Calculated properties

With HSE06-D3(BJ)//r2SCAN+rVV10, we obtain for the reaction Fe* + 2 Cl* + CH4(g) → Fe vacancy + FeCl(CH3)(g) + HCl(g) at a top Fe atom (originally bonded to 5 Cl) on FeCl₂(10-14) (1.50 nm² cell) (remark: r2SCAN+rVV10 missed its lab check on which materials etch; includes a rearrangement of the surface; the vacancy's form may be peculiar to r2SCAN+rVV10) a net reaction energy per atom removed of 5.48 eV.